DFT results

r2SCAN+rVV10 run on a-MoO3 with 4.1 OH/nm² (Mo native oxide model), inhibitor layer of trimethoxy(propyl)silane (bound by Si(nPr)(OMe)3 → SiC5H13O2* + CH3O*), 1.46 nm² of surface per supercell (remark: this method missed its lab check on layers' densities and losses; not fully relaxed; one patch of a glass that a learned potential made; the reference surface relaxed to a lower form) finished: mean reaction energy of the molecules added between 0.7 and 1.4 per nm² = -1.19 eV, mean reaction energy of the molecules added between 1.4 and 2 per nm² = -0.37 eV
HSE06 (partly with r2SCAN force constants) + T-matrix and Boltzmann transport run on zinc-blende GaAs, Si_As center, q = -1, no scattering by free electrons or holes (remark: the same calculation in r2SCAN missed its lab check on dopants that give free carriers; the defect's scattering is probably a little low) finished: threshold defect concentration (10% decrease in lattice thermal conductivity κ_lat, 300 K) = 5.9e+19 cm⁻³, threshold defect concentration (50% decrease in lattice thermal conductivity κ_lat, 300 K) = 9.5e+20 cm⁻³
a collision-limit estimate on ωB97M-V//PBE0-D3(BJ) run on gas-phase reaction HfI(OMe)3 → HfI(OMe)2 + OMe (remark: not checked against measurements) finished: maximum possible log10 k∞ at 200 °C, k∞ in s⁻¹ = -35.0, maximum possible log10 k∞ at 300 °C, k∞ in s⁻¹ = -25.4, maximum possible log10 k∞ at 400 °C, k∞ in s⁻¹ = -18.7
r2SCAN+rVV10 run on Bi in place of Pb at the head-to-tail 90° domain wall on (101) in tetragonal PbTiO3, charge +1, defect at (0, 0, 0) of the non-polar parent's cell, one defect per 89 Å² of wall (remark: not checked against measurements; the periodic cell distorts the wall's potential step; uncorrected for its images' field, which can attract the wall) finished: binding energy of the defect to the domain wall, positive for attraction = 0.073 eV, unsigned energy difference of the defect between the two domains = 0.001 eV
r2SCAN ΔSCF run on a-Ga-Zn-O (cation ratio Ga:Zn = 1:5), O atom (neighbours Ga at 1.84 Å (which has 4 O), Zn at 1.87 Å (3 O), Zn at 1.94 Å (4 O); 2.41 Å from the defect) at an O vacancy (charge +2; the missing O was bonded to 1 Ga and 3 Zn; nearest metals Zn at 2.1 Å, Zn at 2.2 Å, Zn at 2.3 Å, Ga at 2.4 Å and Zn at 3.5 Å) (remark: not checked against measurements; a learned potential made the glass; includes a lasting rearrangement of the glass; without the cell's charged background, about 0.2 eV higher per unit of positive charge) finished: O 1s chemical shift in binding energy, referenced to the average of all O sites in the defect-free film = 0.41 eV
r2SCAN-D4//ωB97X-D3(BJ) run on gas-phase electron-impact dissociative ionization HfCl2(OH)2 + e⁻ → Cl⁺ + HfCl(OH)2 + 2e⁻ (remark: not checked against measurements) finished: thermodynamic energy threshold E_thr at 0 K = 18.34 eV
ωB97X-D3(BJ) run on gas-phase silylation Ru(MeCp)2 + SiH4 → Ru(MeCp)(SiH3) + MeCpH, MeCpH: 1-methylcyclopentadiene finished: entropy of the singlet transition state for step 2 of 2 relative to the separated reactants at 298 K and 1 bar = -139.9 J/(mol K), zero-point vibrational energy (ZPVE) of the transition state relative to the separated reactants for singlet step 2 of 2 = 1.7 kJ/mol
rev-vdW-DF2 run on O adsorbed on Pt(111), lowest-energy site at a coverage of 2.1 O/nm² finished: max. host atom displacement = 0.10 Å, energy penalty for host lattice deformation = 0.19 eV
DD-RSH-CAM + a hydrogenic model with r2SCAN's band mass run on alpha-GeSe [Pnma], Y on Ge's site (remark: this method missed its lab check) finished: (0/+) level relative to the valence band maximum = 1.28 eV, donor ionization energy (0/+) = 0.01 eV
LAK on r2SCAN geometries run on amorphous InGaZnO4 (cooled at 3 K/ps), O atom (bonded to 2 In, 1 Ga and 1 Zn; 2.56 Å from the defect) at interstitial H (charge -1; as H on metal; nearest metals Ga at 1.7 Å, Zn at 1.8 Å, Ga at 2.5 Å, In at 2.9 Å and In at 3.2 Å) (remark: such values missed their lab check; a learned potential made the glass; usually not the lowest form at this charge) finished: nuclear quadrupole coupling constant C_Q of ¹⁷O = -0.96 MHz
r2SCAN+rVV10 run on clean monoclinic ZrO2(-111) slab, Cl atom (bonded to 2 Zr of the surface) of the adsorbed product of the step HfCl4 → HfCl3* + Cl*, 0.75 nm⁻² coverage (remark: the product may have lower forms) finished: d_min(Cl_ads–Zr_surf) = 2.56 Å, Cl-Zr bond length to surface (max) = 3.04 Å, z − z(top heavy atom of the adsorbate-free surface) = 0.9 Å
ωB97M-V//ωB97X-D3(BJ) run on gaseous AlBr3(PMe3), name: tribromo(trimethylphosphine)aluminium finished: Br 4p character of the vertically ionized orbital = 56 %, P 3p character of the vertically ionized orbital = 27 %, C 2p character of the vertically ionized orbital = 6 %, P 3s character of the vertically ionized orbital = 5 %, H 1s character of the vertically ionized orbital = 4 %, rms radius of the orbital vacated by ionization without geometry relaxation = 2.5 Å
ωB97M-V/SMD//B3LYP-D4 run on Si-Si bond oxidation by H2SO5 in water (silicon cluster model Si(SiH3)F2-SiH3), +3 explicit H2O, [preassociated etchant] = 1 M, stepwise oxidation (remark: this method missed its lab check; in ωB97M-V/SMD it lies below a neighboring minimum, so is no barrier from that side) finished: Gibbs free energy difference ΔG at 25 °C of transition state 1 (Si-O formation accompanied by H transfer) with respect to the sum of the isolated reactants = 57.3 kJ/mol
DD-PBE0 run on interstitial O in amorphous In-Ga oxide (In:Ga = 1:5), at a site where it rests at charge 0 as a peroxide ion, with O bonded to Ga at 1.88 Å, In at 2.13 Å, and O bonded to Ga at 1.86 Å, Fermi level at the conduction band minimum, against ½O2 (remark: a learned potential made the glass; not checked against measurements, and a related check on crystals missed; one site in one model) finished: charged-state formation energy (q = 0) = 0.98 eV
GGA-PBEsol run on Σ93 (825)[11-2] symmetric tilt grain boundary in fcc Al (remark: the same calculation in r2SCAN missed its lab check) finished: γGB = 0.525 J/m²
r²SCAN run on SiO2, primary knock-on oxygen atom, α-quartz type, PKA coordinated by 2 Si, 180-atom supercell, 0 K, recoil direction [-0.02 0.02 0.01 -1], 43° from the direction to a bonded neighbor, impact parameter 1.1 Å with the Si atom 1.2 Å ahead, PKA energy 22.6 eV, single trajectory (remark: not checked against measurements) finished: stored energy E_stored of the displacement damage after structural relaxation = 9.24 eV
r2SCAN+rVV10 run on Mo (110) surface, no adsorbates, etch step CHF3(g) → CHF2 (on 3 Mo) + F (on 3 Mo) (CHF3 breaking its C-F bond), periodic surface cell, 1.12 nm² in area (remark: not checked against measurements) finished: pre-reaction adsorption energy, negative for a bound state = -0.26 eV, ΔE from the separated reactants to the product = -2.07 eV
transition-state theory on HSE06-D3(BJ)//r2SCAN+rVV10 run on clean GaN (11-20), reaction Be (adatom) + Ga (top layer) → Be (top layer) + Ga (adatom) (an adatom's exchange into the top layer), slab model with a 1.14 nm² lateral cell (remark: not checked against measurements) finished: log10(k/s⁻¹) at 700 °C = 9.3, log10(k/s⁻¹) at 900 °C = 9.9, log10(k/s⁻¹) at 1100 °C = 10.4
r2SCAN+rVV10 run on otherwise clean Si(001)-2×1, with one As atom in the nearest like top site that isn't bonded to the site, reaction Cl* + H* → HCl(g) (recombinative desorption) at the two atoms of one dimer (Si-Cl and Si-H), 2.36 nm² cell finished: zero-point correction to ΔE_rxn, to the separated products = -0.08 eV
r2SCAN-D4//PBE0-D3(BJ) run on gas-phase reaction LaCl3(PH3) → LaCl3 + PH3 (remark: not checked against measurements) finished: bond dissociation energy at 298 K (as an enthalpy) = 61.9 kJ/mol
HSE run on Zr5Sb3P [P6_3/mcm], DFT-r2SCAN optimised crystal structure finished: G/A (ballistic) across (0001) = 0.423 ×10¹⁵ S/m², G/A (ballistic) across (10-10) = 0.329 ×10¹⁵ S/m², G/A (ballistic) across (11-20) = 0.331 ×10¹⁵ S/m², G/A (ballistic) across (10-11) = 0.394 ×10¹⁵ S/m²
HSE run on cubic BAs [F-43m], vacancy of B, in its lowest form at each charge (remark: the spin is unsure; not checked against measurements) finished: acceptor ionization energy (-/0) = 0.74 eV, pressure coefficient of ε(0/-1) − EV = -8 meV/GPa, pressure coefficient of the (0/-1) transition level relative to the conduction band, as depth below the CBM = 2 meV/GPa
r2SCAN+rVV10 run on amorphous Al2O3 with 7.2 OH per nm², reaction OH* + APTES → C9H22NO3Si* + H2O (APTES = (3-aminopropyl)triethoxysilane), 1.11 nm² cell (remark: crowded by its periodic images; one patch of a glass that a learned potential made; the slab has a lower form) finished: Bader partial charge on the reacting Al atom in the transition-state structure = 2.58 e, Bader partial charge on the reacting O atom in the transition-state structure = -1.29 e, Bader partial charge on the reacting N atom in the transition-state structure = -1.42 e, Bader partial charge on the reacting H atom in the transition-state structure = 0.57 e
r²SCAN run on added Be atom in a-SiO2, charge state +1, averaged over the lowest-energy site in each cell (remark: this method missed its lab check; a learned potential made the glass; charge or spin leaves the guest in some cells) finished: nearest-neighbor distance of Be = 1.45 Å